Calculated properties

Formula & Symmetry & System & Method & Result \\
\hline
alpha-quartz SiO2 & P3221 & Ir on Si's site, charge -2, spin 1/2, about C1 symmetry, nucleus: Ir with 4 O at 1.98 to 2.05 Å, part of the defect and with the most spin & HSE06 & Voronoi spin population of the atom 0.801 electrons; integrated s spin density inside the atomic PAW sphere 0.055 electrons; l = 1 component of the spin population in the atom's PAW sphere 0.009 electrons; d-projected spin magnetization within the atom's PAW sphere 0.735 electrons \\
monoclinic ZrO2 & P21/c & S on O's site, charge -1, spin 1/2, on the O site with 3 Zr at a mean 2.09 Å, about C1 symmetry, nucleus: Zr with 6 O at 2.15 to 2.29 Å and 1 S at 2.42 Å, with the most spin & HSE06 & Voronoi spin population of the atom 0.372 electrons; integrated s spin density inside the atomic PAW sphere 0.027 electrons; d-projected spin magnetization within the atom's PAW sphere 0.274 electrons \\